HSE06-D3(BJ)//r2SCAN+rVV10 gives the reaction O-H* + MoO2(acac)2 → O-MoO(OH)(acac)2* (MoO2(acac)2 = bis(acetylacetonato)dioxomolybdenum) on amorphous Ta2O5 with 4.7 OH per nm² (1.27 nm² cell) (remark: not checked against measurements; one patch of a glass that a learned potential made; the slab has a lower form) a reaction energy (from the separated reactants to the adsorbed products) of -0.89 eV.
PBE0-D3(BJ) on r2SCAN+rVV10 geometries gives the reaction Ta-N + H2O → Ta-OH + H-N of one molecule with one Ta-N bond in amorphous Ta3N5 network (at one 1.91 Å bond picked as typical, with the attacked Ta bonded to 4 N, and the leaving N to 3 Ta at angles of 109° and 133° to the bond) (remark: the same calculation in r2SCAN+rVV10 missed its lab check on reaction energies; a learned potential made the glass; other bonds change too; the search is unsure in glasses with a metal; the molecule splits at another bond first; the attacked bond doesn't fully break) a reaction energy (from the free gas and the empty glass, negative if favourable) of -1.29 eV.
r2SCAN+rVV10//rev-vdW-DF2 predicts that MoO2(C2H4)I(a) → MoO2I(a) + C2H4(a) on the molybdenum (110) surface (remark: this method puts whole depositions too far uphill; a bond is so stretched that an adsorbate may be little more than its pieces) has a reaction energy (each species adsorbed separately) of -0.39 eV.
HSE06-D3(BJ)//r2SCAN+rVV10 predicts that the reaction O-H* + Ru(EtCp)2 → O-Ru(EtCp)* + EtCpH (Ru(EtCp)2 = bis(ethylcyclopentadienyl)ruthenium) on Cu2O(100) with 5.6 bridging OH per nm² (a model of copper's native oxide) (1.43 nm² cell) (remark: not checked against measurements) has a reaction energy (from the separated reactants to the adsorbed products) of 0.68 eV, a reaction energy (from the separated reactants to the separated products) of 1.69 eV, a reaction energy (from the separated reactants to the separated products, with the surface annealed) of 1.48 eV and a desorption energy of the gaseous product of 1.02 eV.
r2SCAN+rVV10 predicts that the reaction BH2* → BH* + H* (decomposition of an adsorbed fragment; the group's H moves to a surface Si atom that is three or more bonds from its site, and its B atom bonds to a surface Si atom that is two bonds from its site) at the two atoms of one dimer (Si-BH2 and Si-H) on Si(001)-(2×1), otherwise clean, 1 subsurface P atom under the site (2.36 nm² cell) (remark: not checked against measurements; the surface rearranged as it relaxed) has a reaction energy of 0.14 eV and a reaction energy (to the product, at the best site found) of -0.47 eV.
optB88-vdW//rev-vdW-DF2 predicts that the reaction Ti(NH2)CpCl3* → TiCpCl3* + NH2* on N/Ti-terminated TiN(100) (remark: this method puts whole depositions too far uphill) has a reaction energy (each species adsorbed separately) of 1.21 eV.
RPBE//rev-vdW-DF2 gives the reaction ScBr* → Sc* + Br* on Al/Sc-terminated Al3Sc(111) precovered with 12.1 N per nm² (1.16 nm² cell) (remark: this method puts whole depositions too far uphill; the surface itself rearranges; the layer rearranges into a higher form than its reference, and a lower one may exist; the layer rearranges into a lower form than its reference; an adsorbed state may be short-lived; the layer has a lower arrangement that the search missed; may include a further rebuilding of the surface) a reaction energy (each species adsorbed separately) of 0.20 eV.
RPBE//rev-vdW-DF2 predicts that the reaction cyclo[CH(SiH3)CHCHCHCH]* → (Cp)* + SiH3* on Sc/Si-terminated ScSi(010) (axes c < a < b) (remark: not checked against measurements; the program warned about an electronic state) has a reaction energy (each species adsorbed separately) of -1.10 eV.
RPBE//rev-vdW-DF2 predicts that the surface reaction CH3C(O)NCH2* + O* ⟶ CH3C(O)NCH* + OH* on the Ni(111) slab (remark: not checked against measurements) has a reaction energy (each species adsorbed separately) of 0.37 eV.
PBE0-D3(BJ) on r2SCAN+rVV10 geometries gives the reaction Si-O + HF → Si-F + H-O of one molecule with one Si-O bond in amorphous Si2N2O (at one 1.63 Å bond picked for a low transition state, with the attacked Si bonded to 3 O and 1 N, and the leaving O to 2 Si at an angle of 120° to the bond) (remark: the same calculation in r2SCAN+rVV10 missed its lab check on reaction energies; a learned potential made the glass; the attacked bond doesn't fully break) a reaction energy (from the free gas and the empty glass, negative if favourable) of -0.99 eV.
RPBE//rev-vdW-DF2 gives the surface reaction CCN_ads → CN_ads + C_ads at the Si-terminated (111) surface of NiSi2 (remark: not checked against measurements) a reaction energy (each species adsorbed separately) of 0.86 eV.
r2SCAN+rVV10//rev-vdW-DF2 predicts that the RuO(a) → Ru(a) + O(a) dissociation step on the Al-terminated RuAl(100) facet (remark: this method puts whole depositions too far uphill) has a reaction energy (each species adsorbed separately) of -0.22 eV.
rev-vdW-DF2 predicts that the reaction C2H4* → 2 CH2* on Si-terminated ZrSi2(021) (axes c < a < b) (remark: not checked against measurements) has a reaction energy (each species adsorbed separately) of -0.09 eV.
rev-vdW-DF2 gives the elementary step Pt(CH2CHCH2)* + * → Pt(CH2CHCH)* + H* on Pt(111) (remark: this method puts whole depositions too far uphill) a reaction energy (each species adsorbed separately) of 0.24 eV.
RPBE//rev-vdW-DF2 predicts that the reaction Ir(CH2CHCH2)2* + O* → Ir(CH2CHCH2)(CH2CCH2)* + OH* on Ir(211) (remark: this method puts whole depositions too far uphill) has a reaction energy (each species adsorbed separately) of -0.06 eV.
RPBE//rev-vdW-DF2 gives the elementary step CF3C(O)O* + * → CF3CO* + O* on Ru(0001) (remark: not checked against measurements) a reaction energy (each species adsorbed separately) of 0.09 eV.
rev-vdW-DF2 gives the Langmuir–Hinshelwood reaction between NH3* and Cl* giving NH2* and HCl* on Mo/N-terminated beta-Mo2N(001) (remark: not checked against measurements; the program warned about an electronic state) a reaction energy (each species adsorbed separately) of 1.74 eV.
r2SCAN+rVV10//rev-vdW-DF2 gives the reaction SiF* + H* → HF* + Si* on Si-terminated IrSi(011) (axes b < a < c) (remark: not checked against measurements) a reaction energy (each species adsorbed separately) of 1.74 eV.
optB88-vdW//rev-vdW-DF2 gives the surface reaction C2H5* + O* ⟶ CH3CH* + OH* on the W(110) slab (remark: not checked against measurements) a reaction energy (each species adsorbed separately) of 0.82 eV.
rev-vdW-DF2//r2SCAN+rVV10 gives the reaction O-Sn(NMe2)3* + H → O-Sn(NMe2)2* + HNMe2 (ligand's removal by a hydrogen atom; following O-H* + Sn(NMe2)4 → O-Sn(NMe2)3* + HNMe2; the grafted Sn is bonded to one O of the surface) on hydroxylated (101) surface of α-cristobalite SiO2, 4.9 OH nm⁻², all single silanols (1.63 nm² cell) (remark: not checked against measurements) a reaction energy (from the separated reactants to the separated products) of -2.06 eV, a reaction energy (from the separated reactants to the separated products, at the best site found) of -2.24 eV, a reaction energy (from the separated reactants to the adsorbed products, before desorption) of -2.89 eV and a desorption energy of the gaseous product of 0.83 eV.
r2SCAN+rVV10//rev-vdW-DF2 gives the reaction Ru(cyclo[C(CHCH3)CHCHCHCH])(EtCp)* → Ru(EtCp)* + cyclo[C(CHCH3)CHCHCHCH]* on Ru/Si-terminated CsCl-type RuSi(110) (remark: this method puts whole depositions too far uphill) a reaction energy (each species adsorbed separately) of -0.87 eV.
RPBE//rev-vdW-DF2 gives the decomposition of the CuH adsorbate to Cu and H adatoms on copper (111) (remark: this method puts whole depositions too far uphill) a reaction energy (each species adsorbed separately) of -0.27 eV.
r2SCAN+rVV10//rev-vdW-DF2 gives H2_ads + Br_ads -> HBr_ads + H_ads on Mo3Si(110) (Si-terminated) (remark: not checked against measurements) a reaction energy (each species adsorbed separately) of 1.19 eV.
optB88-vdW//rev-vdW-DF2 gives the reaction TiCp2* + H* → Ti(Cp)* + CpH* on Al-terminated Al3Ti(110) (remark: this method puts whole depositions too far uphill; a bond is so stretched that an adsorbate may be little more than its pieces) a reaction energy (each species adsorbed separately) of -0.33 eV.